DFT results

* LuRe2 (P63/mmc): r²SCAN modulus of rigidity 70.8 GPa, E-modulus 192 GPa
* Re₂OsAl₄Si₂ (P4/mmm): r²SCAN modulus of rigidity 172.5 GPa, E-modulus 409 GPa
* GdGa₂ (P6/mmm): r²SCAN modulus of rigidity 63 GPa
* K₂Mg₂W₂O₉ (P321): r2SCAN+rVV10 modulus of rigidity 40 GPa, E-modulus 104 GPa
* LuScAs₂ (P4̄m2): r²SCAN modulus of rigidity 10 GPa, E-modulus 29 GPa
* TbMg₇ (R3̄m): PBE modulus of rigidity 16 GPa, E-modulus 41 GPa
* Rb₃Mg₂PbBi₃ (Pmmn): r2SCAN+rVV10 modulus of rigidity 9 GPa, E-modulus 23 GPa
* KNi5SiAs2 (P4/mmm): r²SCAN modulus of rigidity 39.3 GPa, E-modulus 100 GPa